According to DFT-LDA, trigonal ordered Hg<sub>0.75</sub>Zn<sub>0.25</sub>S<sub>0.5</sub>Te<sub>0.5</sub> (P3m1) (-2.4% biaxial strain in the (0001) plane) has a volume of 26.4 Å³/atom.
At the r²SCAN level, Ga4SnSb2Te (Fmm2) (+1.6% biaxial strain in the (001) plane) shows a longest distance from Sn to its first shell of neighbours of 2.623 Å and a strain normal to the (001) plane of -1.373 %.
At the HSE level, orthorhombic Pt<sub>2</sub>Cr (Immm) (on the lattice of NbPt2) shows a net moment of 1.14 μB/atom.
At the PBE0 level, monoclinic RbHSe (P2<sub>1</sub>/m) shows a lowest optical phonon at the zone centre (negative if imaginary) of 30.36 cm⁻¹.
According to DFT-LDA, InAl6As3Sb4 (R3m) has a calculated band gap of 0.00 eV.
At the PBEsol+DMFT level, BaMg2LaFe (P4/mmm) (-1% biaxial strain in the (001) plane) shows a largest lasting moment of a d shell in the paramagnet of 0.554 μB, a largest instantaneous moment of a d shell of 1.772 μB and a mass enhancement of the quasiparticles of 1.332.
At the r2SCAN+D3(BJ) level, monoclinic ordered TiBr<sub>1.5</sub>Cl<sub>0.5</sub>I (Pm) (+4.5% shear strain between [001] and [010]) shows an energy relative to the unstrained cell of 1.099 meV/atom and a shear stress of 0.261 GPa.
At the r²SCAN level, D019 Co<sub>3</sub>Mo (P6<sub>3</sub>/mmc) (-2% uniaxial strain along [1-100]) shows a net moment of 0.38 μB/atom.
At the GGA-PBEsol level, IrSbP (P21/c) (+0.8% biaxial strain in the (001) plane) shows a mean electron mass of 0.49 m_e.
At the GGA-PBEsol level, monoclinic Y<sub>2</sub>MgSe<sub>4</sub> (C2) shows a volume of 31.9 Å³/atom.
According to HSE06@PBE, high tridymite (SiO<sub>2</sub>) has a calculated band gap of 7.21 eV. Measurements on SiO2 (amorphous, fused silica) find a band gap of 8.9 eV.
According to r2SCAN+D3(BJ), C14H4O12 (P-1) has a hole mass (harmonic mean over directions) of 1.789 m_e.
At the evGW@r2SCAN level, monoclinic HgPbBaO<sub>2</sub>Br<sub>2</sub> (Cm) shows a calculated band gap of 4.56 eV.
At the HSE level, rhombohedral Ag<sub>3</sub>K<sub>3</sub>SbAs (R3m) shows an onset of strong absorption (10 per μm) of 2.268 eV, a reflectance at 589 nm of 30.39 %, a refractive index at 589 nm of 3.425, an extinction coefficient at 589 nm of 0.317, a refractive index at 193 nm of 0.928 and an extinction coefficient at 193 nm of 1.207.
According to HSE, hexagonal AlCoPt (P6<sub>3</sub>/mmc) has a density of states within about 0.2 eV of the Fermi level of 0.321 states/eV per atom, a spin polarisation near the Fermi level of -22.85 % and a largest spin moment on one atom of 1.792 μB.
According to r²SCAN, trigonal ordered Hg<sub>0.375</sub>Mg<sub>0.625</sub>S<sub>0.875</sub>Se<sub>0.125</sub> (P3m1) (-2% biaxial strain in the (0001) plane) has a mean electron mass of 0.21 m_e.